Computed values

RPBE//rev-vdW-DF2 gives CH2C(CH2)CHO* → CH2C(CH2)CO* + H* on Ru(10-11) an activation barrier from the adsorbed reactant of 0.44 eV.
scalar-relativistic r²SCAN gives an isolated neutral He–Mn atom pair (lowest electronic state found, head-on collision, vs. center-of-mass energy) (remark: not checked against measurements) a distance of closest approach (at 1 eV) of 1.784 Å, a distance of closest approach (at 3 eV) of 1.371 Å, a distance of closest approach (at 10 eV) of 1.050 Å, a distance of closest approach (at 30 eV) of 0.793 Å, a distance of closest approach (at 100 eV) of 0.540 Å and a distance of closest approach (at 300 eV) of 0.3653 Å.
r²SCAN+rVV10 gives HfCl4 adsorbed on a full inhibitor layer of aniline (bound by aniline + OH* → C6H6N* + H2O; 4.5 per nm²), less one molecule per cell, on amorphous Al2O3 surface bearing 7.2 OH groups per nm² (1.11 nm² supercell) (remark: not checked against measurements; one patch of a glass that a learned potential made; the slab has a lower form) a molecular adsorption energy (negative if bound) of -1.47 eV.
harmonic transition-state theory on optB88-vdW//rev-vdW-DF2 predicts that the reaction Ti(N(CH3)2)(Cp)* → Ti(N(CH3)2)* + (Cp)* on Si/Ti-terminated C54-TiSi2(131) (axes a < b < c) (remark: the same calculation in rev-vdW-DF2 missed its lab check on barriers; a much lower path may exist; the saddle is mainly another motion than the bond's breaking) has a log10 of the forward rate constant in s⁻¹ (200 °C) of -8.4, a log10 of the forward rate constant in s⁻¹ (300 °C) of -4.5, a log10 of the forward rate constant in s⁻¹ (400 °C) of -1.7 and a log10 of the backward rate constant in s⁻¹ (300 °C, per site at unit coverages) of 3.1.
ωB97M-V without VV10//ωB97X-D3(BJ) gives gaseous RhO(OH) (name: hydroxooxorhodium) a dipole moment of 1.87 D.
PBE0-D3(BJ)//ωB97X-D3(BJ) gives electron ionization of gaseous Cu(NH2)2 with neutral loss of Cu(NH2) to leave NH2⁺ and 2 free electrons (remark: not checked against measurements; the double hybrid and the other functionals disagree) a thermochemical threshold energy at 0 K of 13.89 eV.
B3LYP-D4/C-PCM predicts that the first transition state in the aqueous cleavage of the Si-O bond of Si(OSi(OH)3)F2-OSi(OH)3 (a cluster model of SiO2) by F⁻ (3 further explicit waters, etchant at 1 mol/L, associative path; at this point: Si-F forms) has a Si-O distance (bond to the leaving group) of 1.612 Å, a magnitude of the imaginary frequency of 200 cm-1, a Si-F distance (forming bond) of 2.273 Å and an angle between the forming bond and the bond to the leaving group of 83 degrees.
LDA on r²SCAN+rVV10 geometries gives a free-standing (100) film of 2 cation layers cut from brookite (Pbca) TiO2 (indexed on a 9.2 × 5.4 × 5.1 Å cell, bare) (remark: not checked against measurements; the film left that phase as it relaxed, and what it became depends on the search; these methods wrongly put other TiO2 phases below rutile) an energy relative to the bulk rutile (P42/mnm) phase of 766.9 meV per cation.
HSE06+rVV10 on r²SCAN+rVV10 geometries gives Zn adatom on free-standing graphene with a divacancy having 4 edge C atoms substituted by O (remark: not checked against measurements) a barrier to pass through the sheet from where it lands of 2.63 eV.
HSE06 ΔSCF on r²SCAN geometries gives a complex of a F-for-O substitution and a Ga-for-Sn substitution (FO–GaSn) in rutile SnO2 (P42/mnm) (charge 0, atom: O with 1 Ga at 2.00 Å and 2 Sn at 2.05 to 2.06 Å, 2.0 Å from the defect) (remark: such values missed their lab check) a core-level O 1s binding-energy shift (relative to the perfect crystal) of -0.41 eV.
r²SCAN on r²SCAN+rVV10 geometries gives an N atom (in C6H18N3Si; bonded to 2 C and Si) of reacted SiH(NMe2)3 (split into C6H18N3Si (on Co) and H (on Co)) on adsorbate-free Co(0001) (adsorbed at a surface density of 1.19 × 10¹⁴ per cm²) (remark: other products may be lower) a Bader charge of N (ground state) of -1.53 e.
HSE06 on r²SCAN geometries predicts that an In atom (with a share of the trapped electrons; neighbours O at 2.10, 2.18, 2.35 and 2.52 Å; nearest metal Ga at 2.77 Å; 2.86 Å from the defect) at interstitial H (charge -1; as a hydroxyl; nearest metals Ga at 2.4 Å, Zn at 2.6 Å, Ga at 2.6 Å, Ga at 2.6 Å and In at 2.9 Å) in amorphous In-Ga-Zn oxide (In:Ga:Zn = 2:1:1) (remark: such values missed their lab check, which had only other elements; a learned potential made the glass; the structure isn't a minimum in HSE06; metals trap two of the electrons, and in HSE06 such forms are almost never as stable as charge +1; includes a lasting rearrangement of the glass) has a quadrupole coupling C_Q of ¹¹⁵In of -430 MHz and a field-gradient asymmetry η of 0.38.